Within DFT-r2SCAN, Sn2Ge5Pb (space group R3m) is found to have a DOS within ~0.2 eV of E_F of 0.139 states/eV per atom. Co2PdSi6 (space group P-3m1) was studied in DFT-PBEsol, where its formation enthalpy equals -0.50 eV/atom. Within PET-MAD-S 1.6 (machine-learned potential), Cd4Be3SeTe6 (space group R3m, no. 160) is found to have an atomic volume of 28.7 Å3/atom. Within HSE06@PBE, Sn2Pt2S7Se (space group P3m1) (-2.25% biaxial strain in the (0001) plane, other dimensions held) (remark: doubtful: the step to a band edge, which was taken from another method's bands, may not hold here) is found to have a theoretical E_gap of 1.22 eV.